Computed values

Lu2ZnPtO6 (C2/m)
functional: DFT-HSE06
mean distance from the Lu site to its 5 nearest neighbours: 2.233 Å